Computed values

Calculations on Cu3Si (Pmm2, orthorhombic) with HSE06 yield a DOS within ~0.2 eV of E_F of 0.214 states/eV per atom and a mean carrier speed at the Fermi energy of 11.00 10⁵ m/s.

Calculations on RbCu4S3 (P4/mmm, tetragonal) with PBEsol yield a DOS within ~0.2 eV of E_F of 0.501 states/eV per atom, a Voigt–Reuss–Hill shear modulus of 23.23 GPa, a polycrystalline Young's modulus (Hill) of 60.68 GPa, an elastic stiffness coefficient c11 of 97.84 GPa, an elastic stiffness coefficient c12 of 20.91 GPa and an elastic stiffness coefficient c13 of 41.23 GPa.